First-principles data

Task: estimate the PBE0-D3(BJ) on r²SCAN+rVV10 geometries result for the reaction Si-C + HBr → Si-Br + H-C of one molecule with one Si-C bond in hydrogen-free a-SiOC containing 9 at.% carbon (Si42C10O64 cell) (at a representative 1.89 Å Si–C bond, with the attacked Si coordinated by 3 O and 1 C, and the leaving C by 4 Si at 107°, 114° and 117° to that bond) (remark: the glass is a bond-switching model).
Answer: theoretical band gap Eg at Γ of the pristine host (no molecule present) 7.16 eV

Q: What does PBE0-D3(BJ) on r²SCAN+rVV10 geometries give for the reaction Al-O + H2 → Al-H + H-O of one molecule with one Al-O bond in amorphous Al2SiO5 (at one 1.74 Å bond picked as typical, with the attacked Al bonded to 4 O, and the leaving O to 3 Al at angles of 100° and 129° to the bond) (remark: a learned potential made the glass; the attacked bond doesn't fully break)?
A: The theoretical Eg(Γ) of the product cell is 6.03 eV.

Q: What does PBE0-D3(BJ) on r²SCAN+rVV10 geometries give for the reaction Si-O + NH3 → Si-NH2 + H-O of one molecule with one Si-O bond in amorphous SiO2 of low density (at one 1.63 Å bond picked as typical, with the attacked Si bonded to 4 O, and the leaving O to 2 Si at an angle of 127° to the bond) (remark: the glass is a bond-switching model)?
A: The theoretical band gap Eg at Γ of the pristine host (no molecule present) is 8.21 eV, the theoretical Γ-point electronic gap of the cell in the initial state (molecule in place, not yet reacted) is 7.79 eV, the theoretical HOMO–LUMO gap of the transition-state cell at Γ is 7.19 eV and the theoretical Eg(Γ) of the product cell is 7.50 eV.

Q: What does PBE0-D3(BJ) on r²SCAN+rVV10 geometries give for the reaction Si-O + H2 → Si-H + H-O of one molecule with one Si-O bond in amorphous SiOₓ with x = 1.75 (modelled as Si40O70) (at one 1.63 Å bond picked as typical, with the attacked Si bonded to 3 O and 1 Si, and the leaving O to 2 Si at an angle of 144° to the bond) (remark: the glass is a bond-switching model)?
A: The theoretical band gap Eg at Γ of the pristine host (no molecule present) is 6.75 eV, the theoretical Γ-point electronic gap of the cell in the initial state (molecule in place, not yet reacted) is 6.74 eV, the theoretical HOMO–LUMO gap of the transition-state cell at Γ is 6.37 eV and the theoretical Eg(Γ) of the product cell is 6.74 eV.

Task: estimate the r²SCAN+rVV10 result for the reaction Ge-S + HCl → Ge-Cl + H-S of one molecule with one Ge-S bond in amorphous GeS2 (at one 2.27 Å bond picked as typical, with the attacked Ge bonded to 4 S, and the leaving S to 2 Ge at an angle of 82° to the bond) (remark: a learned potential made the glass; a higher saddle may lie on the way).
Answer: theoretical HOMO–LUMO gap of the transition-state cell at Γ 1.75 eV

Q: What does PBE0-D3(BJ) on r²SCAN+rVV10 geometries give for the reaction Si-O + HBr → Si-Br + H-O of one molecule with one Si-O bond in methylated silica glass (SiCOH) with three Si atoms per methyl group (simulation cell Si30C10O55H30) (attack at the Si of one SiO4 unit, 1.62 Å bond taken as typical, leaving O shared by 2 Si with a bridging angle of 137°) (remark: the glass is a bond-switching model)?
A: The theoretical band gap Eg at Γ of the pristine host (no molecule present) is 7.95 eV and the theoretical Γ-point electronic gap of the cell in the initial state (molecule in place, not yet reacted) is 7.12 eV.

Task: estimate the PBE0-D3(BJ) on r²SCAN+rVV10 geometries result for the reaction Si-O + HBr → Si-Br + H-O of one molecule with one Si-O bond in B/P co-doped amorphous silica (3 B and 2 P per 14 Si, Si28B6P4O75 supercell) (attack at the Si of one SiO4 unit, 1.61 Å bond taken as typical, leaving O shared by 2 Si with a bridging angle of 150°) (remark: the glass is a bond-switching model).
Answer: theoretical band gap Eg at Γ of the pristine host (no molecule present) 7.63 eV, theoretical Γ-point electronic gap of the cell in the initial state (molecule in place, not yet reacted) 7.27 eV, theoretical HOMO–LUMO gap of the transition-state cell at Γ 6.66 eV and theoretical Eg(Γ) of the product cell 7.52 eV

Task: estimate the PBE0-D3(BJ) on r²SCAN+rVV10 geometries result for the reaction Si-H + HCl → Si-Cl + H2 of one molecule with one Si-H bond in silicon-rich amorphous SiN:H network in which H makes up 13% of the atoms (Si52N56H16 cell) (attacked site SiH_1N_2Si_1, representative 1.48 Å bond, leaving H bound to 1 Si) (remark: the glass is a bond-switching model; the highest of 2 saddles; a higher saddle may lie on the way).
Answer: theoretical HOMO–LUMO gap of the transition-state cell at Γ 3.69 eV

Task: estimate the PBE0-D3(BJ) on r²SCAN+rVV10 geometries result for the reaction In-O + H2S → In-SH + H-O of one molecule with one In-O bond in non-crystalline InGaZnO4 (single representative site, r(In–O) = 2.13 Å, 6 O on the attacked In, 1 Ga + 2 In on the leaving O, angles to the bond 98°/136°) (remark: a learned potential made the glass).
Answer: theoretical band gap Eg at Γ of the pristine host (no molecule present) 3.24 eV

Task: estimate the r²SCAN+rVV10 result for the reaction Si-CH3 + HBr → Si-Br + CH4 of one molecule with one Si-CH3 bond in porous OSG (SiCOH) network of composition Si27C18O45H54 with three Si atoms for every two methyl groups (one typical bond, r = 1.84 Å, θ(Si–C–X) = 110°/110°/112°, nearest neighbors of attacked Si: 3 O and 1 C, of leaving C: 3 H and 1 Si) (remark: the glass is a bond-switching model).
Answer: theoretical band gap Eg at Γ of the pristine host (no molecule present) 6.22 eV, theoretical Γ-point electronic gap of the cell in the initial state (molecule in place, not yet reacted) 6.05 eV, theoretical HOMO–LUMO gap of the transition-state cell at Γ 4.17 eV and theoretical Eg(Γ) of the product cell 6.22 eV

Task: estimate the PBE0-D3(BJ) on r²SCAN+rVV10 geometries result for the reaction Na-O + NH3 → Na-NH2 + H-O of one molecule with one Na-O bond in amorphous Na2Si2O5 (at one 2.24 Å bond picked as typical, with the attacked Na bonded to 5 O, and the leaving O to 1 Si and 3 Na at angles of 86°, 116° and 120° to the bond) (remark: a learned potential made the glass).
Answer: theoretical band gap Eg at Γ of the pristine host (no molecule present) 6.20 eV and theoretical Γ-point electronic gap of the cell in the initial state (molecule in place, not yet reacted) 5.99 eV

Q: What does PBE0-D3(BJ) on r²SCAN+rVV10 geometries give for the reaction Sn-O + HBr → Sn-Br + H-O of one molecule with one Sn-O bond in non-crystalline SnO2 (local geometry of one bond selected for a low transition state: length 2.04 Å, Sn–O–Sn angles involving it 100° and 121°, 6 O nearest neighbours at the attacked Sn, 3 Sn at the leaving O) (remark: a learned potential made the glass)?
A: The theoretical band gap Eg at Γ of the pristine host (no molecule present) is 3.02 eV.